* TaZnGaSi (I-4m2): PBEsol Θ_D (elastic) 401.8 K
* Ba2Ag3Ga (Pmm2): PBEsol Θ_D (elastic) 161.0 K
* MgPt2Cd (I4/mmm): HSE06 Θ_D (elastic) 279.5 K
* LaPtP (P-6m2): PBEsol Θ_D (elastic) 269.9 K
* InAlBSb3 (Cm): PET-MAD-S 1.6 (machine-learned potential) Θ_D (elastic) 276.5 K
* Sr2LuPO6 (Fm-3m): PBEsol Θ_D (elastic) 566.5 K
* Sn2SiGe2 (Cm): PET-OMat-S (machine-learned potential) Θ_D (elastic) 275.6 K
* MgBeGe2As4 (I-4): PBEsol Θ_D (elastic) 327.1 K
* SrBO3 (P1): PBEsol Θ_D (elastic) 381.5 K
* MoPt2Ag (P4/mmm): HSE06 Θ_D (elastic) 320.5 K
* CsCd2BO3Cl2 (R32): PBEsol Θ_D (elastic) 173.1 K
* LiAgZnSiSe4 (I-4): PBEsol Θ_D (elastic) 228.4 K
* YScO2S (P4mm): PBEsol Θ_D (elastic) 395.8 K
* Ta4CN3 (Pmm2): PBEsol Θ_D (elastic) 586.1 K
* Cd2HgZn2S5 (R3m): PBEsol Θ_D (elastic) 237.8 K
* CdZn4S2Se3 (R3m): PBEsol Θ_D (elastic) 272.0 K